Calculated properties

| compound | case | functional | remark | s-orbital spin population in the atom's PAW sphere [electrons] | spin-up minus spin-down p occupancy of the atom's PAW sphere [electrons] | local d spin magnetization in the PAW sphere [electrons] |
|---|---|---|---|---|---|---|
| amorphous InGaZnO4 (cooled at 3 K/ps) | Zn atom (neighbours O at 1.85, 1.91 and 2.00 Å; nearest metal Ga at 2.87 Å; 1.99 Å from the defect) at an O vacancy (charge +1; the missing O was bonded to 2 In, 1 Ga and 1 Zn; nearest metals Ga at 1.6 Å, Zn at 2.0 Å, In at 2.1 Å, In at 2.5 Å and Zn at 3.3 Å) | r2SCAN | a learned potential made the glass; this form is never the stable one in HSE06 | 0.010 | 0.033 | 0.021 |